Calculated properties

r²SCAN+rVV10 predicts that Dy-doped monoclinic HfO2 (P21/c) with Dy on 12.5% of cation sites and charge-compensating vacancies on 3.12% of O sites (σ = 0, single SQS configuration, Hf28Dy4O62) has an effective coordination number of Dy of 6.6, a mean bond length of Dy of 2.285 Å, an effective coordination number of Hf of 6.5, a mean bond length of Hf of 2.120 Å, an effective coordination number of O of 3.4 and a mean bond length of O of 2.134 Å.